At the HSE06 on r²SCAN geometries level, an O atom (neighbours Ga at 2.03 Å (which has 5 O), In at 2.03 Å (4 O), In at 2.27 Å (5 O), In at 2.28 Å (5 O); 2.56 Å from the defect) at an O vacancy holding one H (charge +1; as H on metal; the missing O was bonded to 4 In; nearest metals In at 2.0 Å, In at 2.3 Å, In at 2.5 Å, In at 2.7 Å and In at 3.6 Å) in a-InGaZnO (In:Ga:Zn = 2:1:1) (remark: such values missed their lab check; a learned potential made the glass) shows a quadrupole coupling C_Q of ¹⁷O of -2.30 MHz and a field-gradient asymmetry η of 0.44. According to LAK ΔSCF on r²SCAN geometries, the O atom (of those within 4 Å) whose 1s level changes most at interstitial H (charge -1) in a-In-Ga-O (cation ratio In:Ga = 2:1) (remark: not checked against measurements; a learned potential made the glass; some sites include a lasting rearrangement of the glass; most sites probably have a lower form) has a scatter (1σ) of the core-level O 1s binding-energy shift (over 8 sites) of 0.36 eV. At the rev-vdW-DF2 level, HCl adsorbed on Si-terminated tetragonal MoSi2(112) shows a Cl-H bond length within the adsorbate of 1.31 Å. At the r2SCAN level, C segregants at the asymmetric 52.2° Σ75 (3 -4 0)/(2 -11 10) grain boundary in fcc Cu (putative ground state, 2.09 solutes/nm²) (remark: may depend on the cell's size) shows a shortest C-Cu distance of 1.94 Å, a mean Bader charge of the C solute atoms of -0.69 e and a mean Voronoi volume of the C solute atoms of 7.2 Å³. At the r²SCAN+rVV10 level, In-doped wurtzite AlN with In on 8.33% of cation sites ((0001) growth plane, -1% biaxial strain, disorder represented by a single quasi-random Al44In4N48 supercell) (remark: this method missed its lab check) shows an optical permittivity perpendicular to c of 4.35 and an optical permittivity along c of 4.57. At the HSE06 on r²SCAN geometries level, a Ga atom (bonded to 4 O; 3.37 Å from the defect) at an O vacancy (charge 0; the missing O was bonded to 2 In and 2 Ga; nearest metals Ga at 1.5 Å, In at 1.9 Å, In at 2.3 Å, Ga at 2.5 Å and Ga at 3.4 Å) in a-In-Ga-O (cation ratio In:Ga = 1:2) (remark: such values missed their lab check; a learned potential made the glass) shows a quadrupole coupling C_Q of ⁷¹Ga of -16.3 MHz. At the ωB97M-V/SMD//B3LYP-D4 with 12 explicit outer waters level, the [PtCl4]²⁻ dianion in the aqueous phase (sq. planar, 2S + 1 = 1) shows a total intrinsic atomic orbital charge on the outer waters of -0.39 e. At the ωB97M-V//r²SCAN+rVV10 level, the reaction O-TaCl4* + H2O → O-TaCl3(OH)* + HCl (co-reactant's ligand exchange; following O-H* + TaCl5 → O-TaCl4* + HCl; the grafted Ta is bonded to one O and one OH of the surface) on amorphous InGaZnO4 surface bearing 6.9 OH groups per nm² (cell cross-section 1.16 nm² parallel to the surface) (remark: r2SCAN+rVV10 missed its lab check on barriers; a higher saddle may lie on the way; one patch of a glass that a learned potential made) shows a transition-state energy (relative to the separated reactants) of 0.09 eV and a reverse barrier (from an intermediate) of 0.29 eV.